Calculated properties

compound, symmetry, method, crystal density [g/cm^3], cohesive energy per atom [eV per atom], DOS(EF) [per eV per atom]
Ga7Ge2, C2/m, DFT-r2SCAN, 5.65, 3.01, 0.153